{"compound": "HgMoO₄ (mercury molybdenum oxide)", "space_group": "C2/c", "method": "HSE06", "computed band gap [eV]": 3.82}
{"compound": "chalcopyrite TlCuTe₂", "method": "r²SCAN+rVV10", "density [g/cm³]": 7.04, "energy above competing phases [meV/atom]": 44, "cohesive energy [eV/atom]": 3.01, "states at Fermi level [per eV per atom]": 0.05}